Simulation summary

Crystal  Symmetry  Case  Theory  Remark  Formation energy [eV]
rubidium potassium gold oxide (Rb3K3Au2O2)  P-4m2, #115  neutral K antisite on the Rb site (site 1 of 2), 30-atom cell, from the pure elements  PET-OMat-S+D3(BJ) (machine-learned potential)  -  -0.11
trilithium nitride  P6/mmm, #191  neutral N vacancy defect, 32-atom cell, N-rich  r²SCAN  doubtful: it includes the strain energy of another functional's geometry  3.39
ordered Ge0.25Si0.75O2  Immm, #71  neutral O vacancy defect (site 2 of 3), 36-atom cell, from the pure elements  MACE-MPA-0 (machine-learned potential)  -  6.83
Ti3Ag  P63/mmc  neutral Ti interstitial, 24-atom cell, Ag-rich  GGA-PBEsol  -  0.67
zinc gallium aluminum oxide (Zn2GaAl3O8)  R-3m, #166  neutral Zn vacancy defect, 28-atom cell, from the pure elements  revPBE+D3(BJ)  -  6.77
strontium copper arsenide (SrCu2As2)  I4/mmm, #139  neutral interstitial N, 25-atom cell, from the pure elements  GGA-PBEsol  -  2.28
Ag2GeWSe6  R3, #146  neutral Ag vacancy defect (site 2 of 2), 30-atom cell, from the pure elements  GGA-PBEsol  -  0.66
HfO2  Pca21  neutral Hf vacancy, 24-atom cell, O-rich  WC  doubtful: it includes the strain energy of another functional's geometry  5.41
ordered AlP0.5As0.5  Pmn21, #31  neutral Al vacancy defect (next to 3 As and 1 P), 32-atom cell, from the pure elements  r²SCAN  doubtful: it includes the strain energy of another functional's geometry  4.90
hafnium(IV) silicate  Cmmm, #65  neutral interstitial H, 24-atom cell, from the pure elements  GGA-PBEsol  -  0.68
ordered WGe0.5Si1.5  Cmmm, #65  neutral Si vacancy defect (next to 2 Ge, 3 Si and 5 W), 24-atom cell, from the pure elements  GGA-PBEsol  -  2.50
potassium hexafluorobismuthate(V)  Ia-3, #206  neutral K vacancy defect, 32-atom cell, from the pure elements  GGA-PBE  -  7.81
Ta5MoN6  P-31m  neutral Mo-on-Ta antisite (site 2 of 3), 36-atom cell, from the pure elements  PET-OMat-S (machine-learned potential)  -  0.84
Mg2Pd3O8  P63mc  neutral Mg vacancy (6-fold site), 26-atom cell, from the pure elements  SevenNet-0+D3(BJ) (machine-learned potential)  -  6.66
HfZr3O8  Amm2  neutral O vacancy (site 6 of 6), 24-atom cell, from the pure elements  r²SCAN  doubtful  6.66
In3P2As  P3m1  neutral As vacancy, 24-atom cell, from the pure elements  GGA-PBEsol  doubtful  2.30
A15 niobium-three-tin  -  neutral interstitial C, 32-atom cell, Sn-rich  GGA-PBE  -  0.93
Ti2CN  R-3m  neutral H interstitial, 28-atom cell, from the pure elements  DFT-LDA  doubtful: it includes the strain energy of another functional's geometry  0.90
scheelite zirconium orthogermanate  -  neutral Zr vacancy defect, 24-atom cell, from the pure elements  DFT-LDA  doubtful: it includes the strain energy of another functional's geometry  17.85
GeSi7  R3m  neutral Li interstitial, 32-atom cell, Si-rich  GGA-PBE  doubtful: it includes the strain energy of another functional's geometry  0.34
ordered Sn0.25Si0.75  R3m, #160  neutral Sn antisite on the Si site (next to 3 Si and 1 Sn), 28-atom cell, Si-rich  PET-MAD-S 1.6 (machine-learned potential)  -  -0.59
Mg2Cd4ZnHgTe8  Imm2  neutral Zn-on-Mg antisite (site 1 of 2), 32-atom cell, from the pure elements  PET-OMat-S (machine-learned potential)  -  0.89
nickel sulphide  P42/mmc, #131  neutral Ni vacancy defect, 32-atom cell, S-rich  GGA-PBEsol  -  0.89
Mg2ZnO3  P2/m  neutral O vacancy (site 3 of 4), 24-atom cell, from the pure elements  DFT-LDA  -  6.29
TlCu2LaBa2O7  Pmm2, #25  neutral O vacancy defect (site 4 of 4), 26-atom cell, from the pure elements  MACE-MPA-0 (machine-learned potential)  -  2.25
Nb6CN2  P-3m1, #164  neutral C vacancy defect, 36-atom cell, from the pure elements  r²SCAN  doubtful: it includes the strain energy of another functional's geometry  2.80
TiNiSi4  R-3m  neutral Ni-on-Si antisite (10-fold site), 24-atom cell, from the pure elements  GGA-PBE  -  -0.34
CoMgGeO4  Imma, #74  neutral O vacancy defect (next to 1 Co, 1 Ge and 2 Mg), 28-atom cell, from the pure elements  r²SCAN  doubtful: it includes the strain energy of another functional's geometry  5.19
Zr-Fe compound Zr2Fe  I4/mcm, #140  neutral Zr self-interstitial, 24-atom cell, Zr-rich  GGA-PBEsol  -  3.56
copper indium aluminum oxide (Cu2InAlO4)  P-3m1, #164  neutral Al antisite on the Cu site, 32-atom cell, from the pure elements  PET-OMat-S (machine-learned potential)  -  -0.59
ordered Sn0.125Si0.875  Cmm2, #35  neutral interstitial Cu, 24-atom cell, Sn-rich  DFT-LDA  doubtful: it includes the strain energy of another functional's geometry  1.30
Pb2BrI3  P3m1  neutral Br vacancy, 24-atom cell, from the pure elements  PBE+D3  doubtful: it includes the strain energy of another functional's geometry  2.91